formula; space group; case; theory; remark; work function [eV]
Mo2Si3C5; Imm2; (010) surface, 7.6 Å film; DFT (LDA); -; 5.4
ZrMoGe; Pnma, orthorhombic; (100) face, 14.0 Å thick layer; DFT (LDA); -; 3.4
Hf2CoNi6; -; (001) film, about 12 Å thick (on the ordered crystal's own axes); DFT-r2SCAN; doubtful; 4.9
MgNbOsGa; F-43m; (110) surface, 15.5 Å film; DFT-HSE06; doubtful; 4.2
Fe2CoPt2Ni; P4mm, tetragonal; (110) face, 7.5 Å thick layer; DFT-HSE06; doubtful; 4.6
MgTi; P4/nmm; (101) surface, 8.2 Å film; DFT-HSE06; -; 3.7
Y2Pd2Ga; P4/mbm; (101) surface, 11.5 Å film; DFT-HSE06; -; 3.1
YbIr; -; (110) film, about 12 Å thick, with Pd for the outermost Ir; MS-B86bl; -; 2.9
RhAl6Ge2; P-62m, hexagonal; (10-10) face, 17.5 Å thick layer; DFT-r2SCAN; -; 3.9
Au5Ag6Sn; Immm, orthorhombic; (001) face, 12.3 Å thick layer; DFT-HSE06; -; 4.4
TiSbSe4; C2/m, monoclinic; two-dimensional (2D) nanosheet, thickness of 2 layers; DFT (LDA); -; 5.6
beta-HCoO2; -; (10-10) face, 4.1 Å thick layer; DFT-PBEsol; -; 6.1
Co2WSi2; I4/mmm, tetragonal; (100) face, 7.0 Å thick layer; HSE12s; -; 5.0
HfAuN; Pmmn; (100) surface, 9.2 Å film; DFT-r2SCAN; -; 3.9
In2Te; -; slab model of the (100) surface, thickness: approx. 9 Å; DFT-PBEsol; doubtful; 4.1
LaYPd2In4; Amm2, orthorhombic; (010) face, 11.4 Å thick layer; DFT-r2SCAN; -; 3.9